crystal; theory; minimum adsorbate–surface C–Mo distance [Å]; minimum adsorbate–surface O–Mo distance [Å]; largest C-C bond length inside the adsorbate [Å]; adsorbate C–O bond length [Å]
cyclo[C(CHCH2)CHCH(O)CHCHCH] adsorbed on Mo(111); rev-vdW-DF2; 2.24; 2.12; 1.52; 1.48